Formula; Space group; Case; Method; Work function φ [eV]
Ga2Co3Mn (010) surface; Cmmm; outermost layer Co, subsurface Ga; r2SCAN; 4.72
Al4Ag8La (110) surface; I4/mmm; outermost layer 2 Ag, subsurface 2 Ag and LaAl2; r2SCAN; 4.30
Al3Tm2Si2 (11-2) surface; C2/m; outermost layer Si, subsurface Tm2Al3; r2SCAN; 3.92
AlMo4S8; F-43m; (111) surface, ending in Al over S; r2SCAN; 5.82
Al10Ru2Ca (001) surface; Cmcm; outermost layer CaAl4, subsurface Al; r2SCAN; 4.09
AgZr2Mg (101) surface; P4mm; outermost layer half a plane of Zr, subsurface Zr and Mg; r2SCAN; 3.50
Rh3Y7 (0001) surface; P6_3mc; outermost layer Y, subsurface 3 Rh; r2SCAN; 2.92
Ni7Fe5 (001) surface; C2/m; outermost layer FeNi2, subsurface Fe2Ni; r2SCAN; 4.63
AgCaAs (11-20) surface; P-62m; outermost layer Ag, subsurface 2 Ag; r2SCAN; 4.11
V4Al23; P63/mmc; (10-11) surface, ending in 3 Al (out of 5 Al) over 3 Al, 2 Al, 2 V, VAl6, 2 V, 2 Al, 3 Al, 5 Al and VAl2; r2SCAN; 4.18
NiCo2V (10-11) surface; R-3m; outermost layer 2 Ni, subsurface 2 Co; r2SCAN; 4.76
Cd2Sr (011) surface; Imma; outermost layer Sr, subsurface Cd; r2SCAN; 2.69
Zn10LaSr (010) surface; Pmmm; outermost layer 2 Zn, subsurface LaZn3; r2SCAN; 4.22
Pd2Zr (001) surface; I4/mmm; outermost layer Pd, subsurface Zr; r2SCAN; 4.49
GaPtBa (111) surface; P2_13; outermost layer 3 Ga, subsurface Pt; r2SCAN; 3.91
Hf2NbIn; P4/mmm; (101) surface, ending in Hf over In; r2SCAN; 3.65
TaPtBaO6 (10-11) surface; P312; outermost layer 2 O, subsurface Ta; r2SCAN; 6.10
YbAg2; I4/mmm; (101) surface, ending in Yb over Ag; r2SCAN; 2.83
Au4MgY (001) surface; C2/m; outermost layer Au, subsurface Au and Y; r2SCAN; 4.54
InZnCaSr (100) surface; F-43m; outermost layer ZnIn, subsurface SrCa; r2SCAN; 4.08
InAu3Ca3 (100) surface; Pnma; outermost layer Ca, subsurface In; r2SCAN; 2.81
AlPt4Si3 (011) surface; Pm; outermost layer AlSi, subsurface 2 Pt; r2SCAN; 4.34
silver gallium selenide (AgGaSe2); Pmn2_1; (010) slab, outermost layer Se, subsurface Ag; r2SCAN+rVV10; 5.00
Mg8Ga; I4/mmm; (110) surface, ending in 3 Mg over 3 Mg; r2SCAN; 3.76
Zr5Pd9P7; Amm2; (011) surface, ending in Zr (out of ZrPdP) over Pd; r2SCAN; 3.93
NP-SnPtLa (001) surface; -; outermost layer La, subsurface PtSn; r2SCAN; 2.89
Fe3Mn5 (221) surface; Cmmm; outermost layer Fe3Mn5, subsurface Fe3Mn5; r2SCAN; 4.65
Pt2Nb (011) surface; Immm; outermost layer Pt, subsurface Nb; r2SCAN; 5.22
YPdSn; Pnma; (001) surface, ending in PdSn over Y; r2SCAN; 4.49
SrBa2B18 (001) surface; P4/mmm; outermost layer half a plane of Ba, subsurface B, 4 B, B and Ba; r2SCAN; 2.40
Pd7Fe (114) surface; I4/mmm; outermost layer Pd7Fe, subsurface Pd7Fe; r2SCAN; 5.03
AuSmGe (0001) surface; P6_3mc; outermost layer half a plane of Sm, subsurface Ge; r2SCAN; 2.27